{"formula": "Fe₂Co₂Pt₃", "sg": "I4mm", "xc": "PET-OMat-S (machine-learned potential)", "frequency of the lowest Γ-point optical mode (negative values denote imaginary frequencies) [cm^-1]": 57.00}
{"formula": "Y₂CoAg", "sg": "P4/mmm", "xc": "optB88-vdW", "theoretical bandgap [eV]": 0.00}
{"formula": "ordered TlCl₀.₂₅Br₀.₇₅", "sg": "Cmmm", "xc": "DFT-PBE", "length of lattice vector a [angstrom]": 8.013, "b lattice parameter [angstrom]": 16.02, "cell length c [angstrom]": 4.008, "density [g/cm³]": 7.053, "average nearest-neighbour interatomic distance [angstrom]": 3.440}
{"formula": "bismuth telluride", "sg": "R3̄m", "xc": "PBE+D3(BJ)", "frequency of the lowest Γ-point optical mode (negative values denote imaginary frequencies) [cm^-1]": 43.09}
{"formula": "hcp Sr", "sg": "P63/mmc", "xc": "DFT-PBE", "density [g/cm³]": 2.633, "average nearest-neighbour interatomic distance [angstrom]": 4.249, "length of lattice vector a [angstrom]": 4.249, "cell length c [angstrom]": 7.068, "average distance from the Sr site to its 12 nearest neighbors [angstrom]": 4.275, "measured": "density = 2.55 g/cm³ (hcp, 521 K, X-ray), a = 4.31, c = 7.05 Å (β, hcp, high-temperature phase)"}
{"formula": "Cs₂O₆IBr", "sg": "Cm", "xc": "HSE06@PBE", "theoretical minimum direct band gap [eV]": 4.441}
{"formula": "HfVSe4", "sg": "P21/c", "xc": "DFT-PBEsol", "heat of formation [eV/atom]": -0.85}
{"formula": "ordered Ge₀.₇₅Si₀.₂₅O₂", "sg": "Immm", "xc": "GW (G₀W₀@PBE)", "theoretical bandgap [eV]": 4.04}
{"formula": "CuAu-ordered GaP₀.₅As₀.₅", "xc": "DFT-PBE", "theoretical minimum direct band gap [eV]": 0.807, "measured": "GaP0.5As0.5 (alloy, F-43m): smallest direct gap = 2.04 eV (polycrystal, 1e+17 carriers per cm³, 300 K, electroreflectance)"}
{"formula": "CoCu₃Al₈", "sg": "C2", "case": "under biaxial strain of +1% in the (001) plane", "xc": "DFT-PBEsol", "length of lattice vector a [angstrom]": 7.642, "b lattice parameter [angstrom]": 6.030, "cell length c [angstrom]": 7.627, "density [g/cm³]": 4.511, "average nearest-neighbour interatomic distance [angstrom]": 2.453, "distance from aluminum to the closest atom in its first coordination shell [angstrom]": 2.452}
{"formula": "Sn3Si3C4Ge2", "sg": "P3m1", "xc": "DFT (LDA)", "D(E) averaged from about 0.4 eV below to about 0.4 eV above EF [states/eV per atom]": 0.294}
{"formula": "Mg₃CuO₄", "sg": "Pm3̄m", "xc": "DFT-PBEsol", "cell volume per atom [Å³ per atom]": 9.3}